[rev-vdW-DF2] bare W(110) substrate, ordered monolayer of the alkyne C8H6 (R-C≡CH → RCC* + ½ H2, R = phenyl), 4.72 molecules/nm², 2 per cell: average number of bonds to the surface = 6 per molecule, average adsorbate–substrate bond length d(C–W) = 2.23 angstrom
[r2SCAN+rVV10] clean ruthenium (0001) surface, reaction Ru(EtCp)2 → C14H17Ru* + H* (by C-H scission; Ru(EtCp)2 = bis(ethylcyclopentadienyl)ruthenium) at a full inhibitor layer of 1,3-dimethylimidazol-2-ylidene (bound by IMe → C5H7N2* + ½ H2; 3.8 per nm²), less one molecule per cell,, 1.57 nm² periodic slab model: QTAIM charge of the reacting Ru atom at the transition state = 0.08 e, QTAIM charge of the reacting C atom at the transition state = -0.24 e, QTAIM charge of the reacting H atom at the transition state = -0.01 e
[BEEF-vdW on rev-vdW-DF2 geometries] pristine anatase TiO2(101), ordered monolayer of the sulfonic acid C8H18O3S (R-SO3H → RSO3* + H*, R = octyl, H* on a surface anion) (remark: this kind of calculation missed its lab check): most stable coverage by energy per molecule (among 2.58, 3.45 and 5.17) = 2.58 molecules/nm²
[DFT-LDA] In-substituted AlN in the rocksalt structure (In cation-site fraction 16.7%), fully relaxed, single Al40In8N48 SQS (remark: the same calculation in r2SCAN+rVV10 missed its lab check): ΔE relative to wurtzite = 368.5 meV per formula unit
[rev-vdW-DF2] Al(CH3)/CoAl(110) with mixed Al/Co termination: q_Bader(ads) = 0.90 e, ΔWF on adsorption, 0.91 nm² per adsorbate = -0.28 eV, highest adsorbate normal-mode frequency (harmonic approximation) = 3018 1/cm
[LAK on r2SCAN geometries] a-InGaO (In:Ga = 2:1), In atom (bonded to 6 O; to 5 O without the defect; 2.70 Å from the defect) at interstitial H (charge -1; as a hydroxyl; nearest metals Ga at 2.4 Å, In at 2.5 Å, Ga at 2.6 Å, In at 2.6 Å and In at 2.7 Å) (remark: such values missed their lab check, which had only other elements; a learned potential made the glass; metals trap two of the electrons, and in HSE06 such forms are almost never as stable as charge +1): ¹¹⁵In C_Q = 203 MHz
[r2SCAN meta-GGA] vacant O site near the boundary between non-crystalline SiO2 and non-crystalline InGaZnO4 (model 2), 0.5 Å into the amorphous SiO2 from interface 2, total charge +1, reaction: H in the O vacancy → the vacancy + H on a nearby anion (remark: one path at one site in one model; not checked against measurements): forward energy barrier = 2.72 eV
[r2SCAN-D4//ωB97X-D3(BJ)] an intermediate of the gas-phase ligand exchange Rh(CH2CHCH2)(CO)2 + Si2H6 → RhH(CO)2 + CH2CHCH2SiH2SiH3, singlet, whose only reacting bonds are the old Rh-C and the new Rh-H (remark: not checked against measurements): relative enthalpy ΔH at 298 K (isolated reactants taken as zero) = -28.4 kJ/mol
[transition-state theory with Eckart tunneling on ωB97M-V//ωB97X-D3(BJ)] homogeneous gas-phase reaction of the Al(N(CH3)2)3 precursor with SiH4 (silylated product Al(N(CH3)2)2(SiH3), byproduct HN(CH3)2) (remark: not checked against measurements): log10 k_HPL at 100 °C (k in cm³/molecule/s) = -27.7, log10 k_HPL at 200 °C (k in cm³/molecule/s) = -24.6, log10 k_HPL at 300 °C (k in cm³/molecule/s) = -22.4, log10 k_HPL at 400 °C (k in cm³/molecule/s) = -20.9
[B2GP-PLYP-D3(BJ)//ωB97X-D3(BJ)] gas-phase dissociative electron attachment e⁻ + InH2(OiPr) → InH(OiPr)⁻ + H (remark: not checked against measurements): thermochemical threshold at 0 K = 0.99 eV
[HSE06 hybrid DFT] Al0.75Sc0.25N:P (wurtzite, 2.08% of anion sites substituted), fully relaxed, single Al36Sc12PN47 SQS: longitudinal sound velocity v_33^D = 9.35 km s⁻¹
[DFT-LDA] rock salt Al0.67Sc0.33N with Ge on 18.8% of the cation sites and compensating vacancies on 6.25% of the cation sites, stress-free, one quasi-random Al20Sc16Ge9N48 cell (remark: not checked against measurements): lattice constant a = 4.215 angstrom
[PBEsol + transition-state theory with r2SCAN vibrations] ZrSi2 in No. 63, 0.2 at.% Zr-rich (remark: the same calculation in r2SCAN missed its lab check on diffusion in compounds; a lower path may exist): diffusion activation energy Q of Zr along [100] for net transport, not tracer diffusion, at 300 °C = 2.25 eV, log10 D_Zr (cm²/s) at 100 °C, ∥ a, net transport, not tracer = -34.9, log10 D_Zr (cm²/s) at 300 °C, ∥ a, net transport, not tracer = -24.1, log10 D_Zr (cm²/s) at 400 °C, ∥ a, net transport, not tracer = -21.2
[rev-vdW-DF2//r2SCAN+rVV10] bare TiN(100), reaction [C4H9S]* + TiCl4 → Cl* + [C4H9S]TiCl3 at a full inhibitor layer of butanethiol (bound by BuSH → C4H9S* + ½ H2; 5.6 per nm²), less one molecule per cell,, 1.78 nm² cell (remark: not checked against measurements; the reference layer relaxed to a lower form): ΔE_rxn (separated reactants → separated products) = 0.51 eV
[r2SCAN-D4/SMD//B3LYP-D4] the aqueous cleavage of the Si-Cl bond of Si(OSiH3)(OH)2-Cl (a cluster model of SiO2 with leftover Cl) by HF, 3 further explicit waters, etchant at 1 mol/L, associative path (remark: this method missed its lab check): activation free energy at 25 °C (largest rise from the reactants or any earlier minimum) = 38.4 kJ/mol, log10(k_Eyring/s⁻¹) per bond at 25 °C with 1 mol/L etchant = 6.1
[scalar-relativistic PBE0] single gas-phase pair of neutral F and Rb atoms, collision treated classically, repulsive wall only, lowest state found, as a function of relative translational energy (remark: not checked against measurements): momentum-transfer cross section at 100 eV = 2.75 Å², momentum-transfer cross section at 300 eV = 1.66 Å², momentum-transfer cross section at 1000 eV = 0.811 Å², momentum-transfer cross section at 3000 eV = 0.363 Å²
[rev-vdW-DF2] Al(C2H5)3 adsorbed on Al-terminated RuAl(100) precovered with 1.9 tmm per nm², 1.07 nm² cell, tmm: trimethylenemethane: q_Bader(ads) = -0.36 e, adsorption-induced work function change = -0.15 eV, highest adsorbate normal-mode frequency (harmonic approximation) = 3010 1/cm
[RPBE//rev-vdW-DF2] formation of 2 carbon adatoms from surface-bound C2 on the cobalt/silicon-terminated (100) facet of CoSi (remark: not checked against measurements; the surface itself rearranges): energy of reaction with all species adsorbed separately = 1.65 eV
[r2SCAN+rVV10] free-standing (011) slab of polar orthorhombic (Pca21) ZrO2 with 8 cation layers, bulk polarization along c, 1×2 supercell, OH⁻ on the positive termination and H⁺ on the negative one, each at a coverage of 3 per 76 Å² cell (remark: not checked against measurements; it may have no barrier to the lower form; only metastable): expansion (+) or contraction (−) of the 7–8 cation layer spacing relative to bulk (numbering starts at the face the polarization points toward) = -6.4 %
[optB88-vdW//rev-vdW-DF2] CH2 on Rh(211) (remark: the same calculation in rev-vdW-DF2 missed its lab check): E_f (vs. CH4(g), H2(g)) = 0.52 eV
[DFT-LDA] Mg-Si co-doped wurtzite AlN with 12.5% Mg and 12.5% Si on the cation sites, single-domain, fully relaxed Al36Mg6Si6N48 supercell, one special quasi-random structure (remark: the same calculation in r2SCAN+rVV10 missed its lab check): piezoelectric coefficient d33 = 6.5 pm/V, piezoelectric coefficient d31 = -2.7 pm/V, piezoelectric coefficient d15 = -3.4 pm/V, d33,f with in-plane substrate clamping, along c = 4.77 pm/V
[r2SCAN+rVV10] a free-standing (-111) film of 6 cation layers cut from monoclinic (P21/c) HfO2, bare, doped with 2 Sm for Hf and 1 O vacancy per 44 Å² cell, dopants in the outermost cation layer (remark: not checked against measurements; the k-mesh can miss a band edge; 4f levels left out): IE (dopant-side face) = 5.55 eV, far-side ionization potential (IP) = 6.84 eV, electron affinity of the surface near the dopants = 1.64 eV, electron affinity χ on the far side of the film = 2.93 eV, theoretical band gap (counting any surface states) = 3.91 eV
[r2SCAN meta-GGA] Si substituting for Al at the coincidence interface of NiAl(110) with Ru(0001), one solute atom per 0.93 nm², matched at 8:15 surface cells, rotated by 30°, Ru strained by -0.2% and -2.2% (remark: not checked against measurements; an idealized interface, with no sites tried inside the Ru; the conductor would break within itself first): free surface segregation energy, bulk NiAl substitutional site → NiAl fracture surface (negative when surface-bound) = -0.29 eV
[HSE06 on r2SCAN+rVV10 geometries] polar Pca2₁ phase of HfO2 with 6.25 cat.% Si, epitaxially strained to the (001) plane of the polar phase at -1% biaxial strain, in its own lowest-energy orientation, single Hf30Si2O64 SQS (remark: not checked against measurements): theoretical band gap (counting any defect levels) = 6.07 eV
[r2SCAN meta-GGA] a-InGaZnO (In:Ga:Zn = 5:1:3), O atom (bonded to 1 In, 1 Ga and 1 Zn; 3.23 Å from the defect) at interstitial H (charge +1; as a hydroxyl; nearest metals Ga at 2.4 Å, Zn at 2.5 Å, Zn at 2.6 Å, Zn at 3.1 Å and Ga at 3.2 Å) (remark: such values missed their lab check; a learned potential made the glass; includes a lasting rearrangement of the glass): electric quadrupole coupling constant C_Q of the O-17 nucleus = 5.51 MHz, quadrupolar asymmetry parameter η_Q = 0.10
[optB88-vdW//r2SCAN+rVV10] amorphous SiO2 with 4.1 OH per nm², reaction MoF6 → MoF5* + F* at a full inhibitor layer of acetylacetone (enol) (bound by Hacac → C5H7O2* + H*; 0.7 per nm²), 1.45 nm² cell (remark: not checked against measurements; from a constrained structure, not a true saddle; one patch of a glass that a learned potential made; the slab has a lower form): E_TS − E(separated reactants) = 0.17 eV, reaction barrier from the adsorbed state = 1.02 eV
[HSE06 hybrid DFT] V_WV_S vacancy complex on adjacent sites in freestanding monolayer 2H-WS2 (remark: such values missed their lab check): (+/0) defect level above the top of the valence band = -0.10 eV, (+/0) defect level below the bottom of the conduction band = 2.47 eV, (+1/0) transition level referenced to vacuum = -6.22 eV, (0/-) defect level above the top of the valence band = 1.39 eV, (0/-) defect level below the bottom of the conduction band = 0.97 eV, (0/-1) transition level referenced to vacuum = -4.72 eV
[PBE0-D3(BJ)] the gas-phase reaction GeMe3Et → GeMe3 + Et: reactant Ge-C distance to the leaving group = 1.960 angstrom, Σ(Wiberg-Mayer bond orders) to the leaving ligand = 0.89, relaxed force constant (1/compliance constant) of the scissile bond = 249 N/m, atoms-in-molecules (AIM) charge on the leaving ligand in the reactant = -0.39 e, vertical bond dissociation energy, electronic energy only = 358 kJ/mol
[harmonic transition-state theory on RPBE//rev-vdW-DF2] splitting of chemisorbed SiClF2 into adsorbed SiClF and a fluorine adatom on Si-terminated Mo3Si(110): log10 of the rate constant of the forward reaction in s⁻¹ at 200 °C = 6.7, log10 of the rate constant of the forward reaction in s⁻¹ at 300 °C = 7.8, log10 of the rate constant of the forward reaction in s⁻¹ at 400 °C = 8.6, log10 of the site-normalized backward rate constant in s⁻¹ at unit coverages, 300 °C = 10.9
[ωB97X-D3(BJ)] gaseous Mo(OH)⁺, quintet, cation of: hydroxomolybdenum: ZPVE = 0.322 eV
[r2SCAN ΔSCF on r2SCAN+rVV10 geometries] clean AlN(10-10) slab, Al atom (in CH3AlCl; bonded to C and Cl, and to 2 N and Al of the surface) of reacted AlMe2Cl (split into CH3AlCl (on Al and N) and CH3 (on Al)), surface concentration Γ = 1.08 nm⁻² (remark: its lab check passed, but had no case like this; other products may be lower): ΔBE(Al 2p3/2) vs. the substrate peak = 1.34 eV, Al 2p3/2 core-level shift excluding final-state screening, relative to the same line of the substrate = 1.14 eV, final-state contribution to the Al 2p3/2 core-level shift relative to the substrate peak = 0.20 eV
[r2SCAN+rVV10] isolated Re atom on substrate-free 1H-MoS2 single layer with two side-by-side through-thickness S divacancies, at the relaxed adatom position (remark: this method missed its lab check): out-of-plane distance from the centre plane of the sheet = 1.31 angstrom